Computed values

* e + SbBr2(NH2) → NH2 + SbBr2+ + 2e (dissociative ionization, gas phase): B2GP-PLYP-D3(BJ)//ωB97X-D3(BJ) (remark: not checked against measurements) thermochemical threshold at 0 K 10.81 eV
* the gas-phase dissociative ionization e⁻ + ZrCl2(OEt) → ZrCl(OEt) + Cl⁺ + 2 e⁻: r2SCAN-D4//ωB97X-D3(BJ) (remark: not checked against measurements; a ground state's spin is unsure) thermochemical threshold at 0 K 18.42 eV
* gas-phase dissociative ionization e⁻ + SnCl3(OSiMe3) → SnCl3 + OSiMe3⁺ (rearranged) + 2 e⁻: r2SCAN-D4//ωB97X-D3(BJ) (remark: not checked against measurements) thermochemical threshold at 0 K 9.76 eV
* the gas-phase dissociative ionization e⁻ + Si(nPr)F3 → Si(nPr)F2⁺ + F + 2 e⁻: PBE0-D3(BJ)//ωB97X-D3(BJ) (remark: not checked against measurements) thermochemical threshold at 0 K 13.95 eV
* the gas-phase dissociative ionization e⁻ + Co(CO)4 → Co(CO)3 + CO⁺ + 2 e⁻: B2GP-PLYP-D3(BJ)//ωB97X-D3(BJ) (remark: not checked against measurements; spin-contaminated) thermochemical threshold at 0 K 15.78 eV
* the gas-phase ion-pair formation e⁻ + PdH(acac) → PdH⁺ + acac⁻ + e⁻, acac: acetylacetonato: r2SCAN-D4//ωB97X-D3(BJ) (remark: not checked against measurements) thermochemical threshold at 0 K 8.92 eV
* gas-phase ion-pair formation e⁻ + CF3CH=CF2 → CF3CHCF⁺ (rearranged) + F⁻ + e⁻, parent molecule: 1,1,3,3,3-pentafluoropropene: B2GP-PLYP-D3(BJ)//ωB97X-D3(BJ) (remark: not checked against measurements) thermochemical threshold at 0 K 8.98 eV
* gas-phase dissociative electron attachment e⁻ + SiMe2I2 → SiMe2I + I⁻: CCSD(T)//ωB97X-D3(BJ) (remark: not checked against measurements) thermochemical threshold at 0 K 0.30 eV
* the gas-phase dissociative electron attachment e⁻ + SiF3(OtBu) → SiF2(OtBu) + F⁻: B2GP-PLYP-D3(BJ)//ωB97X-D3(BJ) (remark: not checked against measurements) thermochemical threshold at 0 K 3.64 eV
* gas-phase dissociative ionization e⁻ + SiH3(NMe2) → SiH2(NMe2) + H⁺ + 2 e⁻: CCSD(T)//ωB97X-D3(BJ) (remark: not checked against measurements) thermochemical threshold at 0 K 17.39 eV
* the gas-phase dissociative electron attachment e⁻ + GeCl3(NHtBu) → GeCl2(NHtBu)⁻ + Cl: PBE0-D3(BJ)//ωB97X-D3(BJ) (remark: not checked against measurements) thermochemical threshold at 0 K 0.82 eV
* dissociative electron attachment to gas-phase MoCl4(NH2) yielding Cl⁻ and MoCl3(NH2): PBE0-D3(BJ)//ωB97X-D3(BJ) (remark: not checked against measurements) thermochemical threshold at 0 K -1.02 eV
* the gas-phase ion-pair formation e⁻ + HfCl3(NEt2) → HfCl3⁻ + NEt2⁺ (rearranged) + e⁻: ωB97M-V//ωB97X-D3(BJ) (remark: not checked against measurements) thermochemical threshold at 0 K 7.98 eV
* dissociative electron attachment to gas-phase HOCO yielding CO2⁻ + H, parent molecule: hydroxyformyl radical: CCSD(T)//ωB97X-D3(BJ) (remark: not checked against measurements) thermochemical threshold at 0 K 0.50 eV
* gas-phase ion-pair formation e⁻ + Ga(acac)2 → Ga(acac)⁺ + acac⁻ + e⁻, acac: acetylacetonato: r2SCAN-D4//ωB97X-D3(BJ) (remark: not checked against measurements) thermochemical threshold at 0 K 7.26 eV
* the gas-phase dissociative ionization e⁻ + SiMe2(OMe) → SiMe(OMe)⁺ + CH3 + 2 e⁻: r2SCAN-D4//ωB97X-D3(BJ) (remark: not checked against measurements) thermochemical threshold at 0 K 9.95 eV
* polar dissociation of an isolated InH2(NH3) molecule to InH2⁻ and NH3⁺ by electron impact: PBE0-D3(BJ)//ωB97X-D3(BJ) (remark: not checked against measurements) thermochemical threshold at 0 K 9.29 eV
* the gas-phase dissociative ionization e⁻ + IrF3(OH) → IrF2(OH)⁺ + F + 2 e⁻: r2SCAN-D4//ωB97X-D3(BJ) (remark: not checked against measurements) thermochemical threshold at 0 K 13.70 eV
* the gas-phase dissociative electron attachment e⁻ + Si(NEt2) → Si + NEt2⁻: PBE0-D3(BJ)//ωB97X-D3(BJ) (remark: not checked against measurements) thermochemical threshold at 0 K 3.23 eV
* the gas-phase dissociative electron attachment e⁻ + TiI3 → TiI2⁻ + I: PBE0-D3(BJ)//ωB97X-D3(BJ) (remark: not checked against measurements; a ground state's spin is unsure) thermochemical threshold at 0 K 1.20 eV
* gas-phase ion-pair formation e⁻ + ScCl3(NCMe) → ScCl3⁻ + MeCN⁺ + e⁻, NCMe: acetonitrile: ωB97M-V//ωB97X-D3(BJ) (remark: not checked against measurements) thermochemical threshold at 0 K 11.31 eV
* gas-phase dissociative ionization e⁻ + YMeCl2 → YCl2⁺ + CH3 + 2 e⁻: r2SCAN-D4//ωB97X-D3(BJ) (remark: not checked against measurements) thermochemical threshold at 0 K 9.24 eV
* gas-phase reaction e + SnF4(C2H4) → SnF3(C2H4) + F⁺ + 2e: B2GP-PLYP-D3(BJ)//ωB97X-D3(BJ) (remark: not checked against measurements) thermochemical threshold at 0 K 21.86 eV
* gas-phase dissociative ionization e⁻ + Se(NMe2)2 → Se(NMe2)⁺ + NMe2 + 2 e⁻: PBE0-D3(BJ)//ωB97X-D3(BJ) (remark: not checked against measurements) thermochemical threshold at 0 K 9.50 eV
* dissociative electron attachment to gas-phase VOF3 yielding VOF2⁻ + F: CCSD(T)//ωB97X-D3(BJ) (remark: not checked against measurements; some of this molecule's thresholds have a large triples correction) thermochemical threshold at 0 K 3.04 eV
* dissociative electron attachment to gas-phase CoCl(OH) yielding Co(OH)⁻ + Cl: CCSD(T)//ωB97X-D3(BJ) (remark: not checked against measurements) thermochemical threshold at 0 K 3.32 eV
* gas-phase dissociative ionization e⁻ + Cu(acac) → Cu + acac⁺ (rearranged) + 2 e⁻, acac: acetylacetonato: B2GP-PLYP-D3(BJ)//ωB97X-D3(BJ) (remark: not checked against measurements) thermochemical threshold at 0 K 11.84 eV
* gas-phase ion-pair formation e⁻ + SnCl2(OiPr) → SnCl2⁻ + OiPr⁺ (rearranged) + e⁻: B2GP-PLYP-D3(BJ)//ωB97X-D3(BJ) (remark: not checked against measurements) thermochemical threshold at 0 K 5.45 eV
* gas-phase reaction e + TaBr5 → TaBr4 + Br⁺ + 2e: ωB97M-V//ωB97X-D3(BJ) (remark: not checked against measurements) thermochemical threshold at 0 K 14.32 eV
* gas-phase dissociative ionization e⁻ + Ir(hfac)(cod) → Ir(cod)⁺ + hfac + 2 e⁻, cod: 1,5-cyclooctadiene, hfac: hexafluoroacetylacetonato: ωB97M-V//ωB97X-D3(BJ) (remark: not checked against measurements) thermochemical threshold at 0 K 11.30 eV
* process e⁻ + ReO2(NH2) → ReO2 + NH2⁻ (dissociative attachment, gas phase): CCSD(T)//ωB97X-D3(BJ) (remark: not checked against measurements; some of this molecule's thresholds have a large triples correction) thermochemical threshold at 0 K 3.95 eV
* dissociative (e,2e) ionization of gas-phase FeBr2(CO)4 to CO⁺ and neutral FeBr2(CO)3: ωB97M-V//ωB97X-D3(BJ) (remark: not checked against measurements; a ground state's spin is unsure) thermochemical threshold at 0 K 14.92 eV